According to optB88-vdW, a Br atom occupying an I lattice site (BrI) (site 2 of 4) in CdI3 in C2 (site fraction 1/36) (remark: doubtful: it includes the strain energy of another functional's geometry) has a substitution energy of 0.06 eV.
At the GGA-PBEsol level, a N atom occupying a S lattice site (NS) (next to 3 Cd) in PbCd3S4 in Cm (site fraction 1/16) shows a substitution energy of 3.05 eV.
At the MACE-MPA-0 (machine-learned potential) level, S substituting for O in RuO2 in Pa-3 (1 in 32) shows a substitution energy of 2.14 eV.
According to r2SCAN+SOC, a Zr atom occupying a Ti lattice site (ZrTi) (8-fold site) in Ti5NiSb3 in P6_3/mcm (site fraction 1/20) (remark: doubtful: it includes the strain energy of another functional's geometry) has a substitution energy of 0.00 eV.
At the r²SCAN level, a Sn atom occupying a Ga lattice site (SnGa) (site 1 of 3) in ordered Ga0.5Al0.5As in P3m1 (site fraction 1/12) shows a substitution energy of 1.64 eV.
At the HSE level, a Ta atom occupying a Nb lattice site (TaNb) in TiNbWO8 in Amm2 (site fraction 1/4) shows a substitution energy of -0.77 eV.
According to GGA-PBEsol, an O atom occupying a S lattice site (OS) (site 3 of 3) in Cu2SiS3 in Fdd2 (site fraction 1/12) has a substitution energy of -1.99 eV.
According to BEEF-vdW, a sodium dopant on a scandium site in AlB2-type ScB₂ in P6/mmm (site fraction 1/8) has a substitution energy of 4.10 eV.
At the GGA-PBEsol level, a Be atom occupying a Ni lattice site (BeNi) in wolframite-type NiMoO4 in P2/c (site fraction 1/4) (remark: not the ground state) shows a substitution energy of -3.57 eV.
At the LDA level, a S atom occupying a Se lattice site (SSe) in La6As3TeSe2 in P-1 (site fraction 1/6) (remark: doubtful: it includes the strain energy of another functional's geometry) shows a substitution energy of -0.35 eV.
At the rev-vdW-DF2 level, Ru substituting for Si in B20 NiSi in P213 (1 in 16) (remark: doubtful: it includes the strain energy of another functional's geometry) shows a substitution energy of -1.20 eV.
According to vdW-DF-cx, Li substituting for Cu in Ir7Cu in Fm-3m (1 in 4) (remark: doubtful: it includes the strain energy of another functional's geometry) has a substitution energy of -1.03 eV.
At the PET-MAD-S 1.6 (machine-learned potential) level, an As atom occupying a Sb lattice site (AsSb) in ZrPd2Sb in P6_3/mmc (site fraction 1/8) shows a substitution energy of -0.04 eV.
According to PET-OMAD-S (machine-learned potential), a S atom occupying a Se lattice site (SSe) (next to 2 In, 1 Sb and 1 Se) in InSbSe4 in P2/m (site fraction 1/16) (remark: doubtful: it includes the strain energy of another functional's geometry) has a substitution energy of -0.03 eV.
According to PET-OMat-S (machine-learned potential), a Hf atom occupying a Ta lattice site (HfTa) (4-fold site) in Ta5B2P in Fmmm (site fraction 1/20) has a substitution energy of 0.76 eV.
According to PET-OMat-S+D3(BJ) (machine-learned potential), a Lu atom occupying a Mg lattice site (LuMg) in normal spinel MgAl2O4 (site fraction 1/8) has a substitution energy of -0.39 eV.
According to r2SCAN+D3(BJ)-ATM, a S atom occupying a Cl lattice site (SCl) (site 1 of 3) in CsAlCl4 in Pnma (site fraction 1/32) has a substitution energy of 2.98 eV.
According to GGA-PBEsol, a Br atom occupying a Cl lattice site (BrCl) (next to 3 K, 1 Rb and 2 Tl) in RbK2TlCl4 in P2/m (site fraction 1/16) has a substitution energy of 0.27 eV.
According to r²SCAN, a Mn atom occupying a Fe lattice site (MnFe) (site 2 of 2) in LiFeO3 in P1 (site fraction 1/6) (remark: not the ground state) has a substitution energy of -1.20 eV.
According to HSE, a Si atom occupying a Ga lattice site (SiGa) in InGaS3 in P6_1 (site fraction 1/6) (remark: doubtful: it includes the strain energy of another functional's geometry) has a substitution energy of 1.50 eV.
According to GGA-PBEsol, a Pb atom occupying an In lattice site (PbIn) (site 5 of 6) in Au5In6Sb4 in P1 (site fraction 1/12) has a substitution energy of 0.30 eV.
At the PET-OMAD-S (machine-learned potential) level, a Ge atom occupying a Si lattice site (GeSi) (5-fold site) in Ba2Au4AgSi3 in C222 (site fraction 1/9) shows a substitution energy of -0.09 eV.
At the HSE level, a Pt atom occupying a Zn lattice site (PtZn) in sanmartinite (ZnWO4) (site fraction 1/4) (remark: doubtful: it includes the strain energy of another functional's geometry) shows a substitution energy of 4.63 eV.
According to PET-OMat-S (machine-learned potential), Ti substituting for In in TiAl3-type Pd3In in I4/mmm (1 in 8) has a substitution energy of -0.52 eV.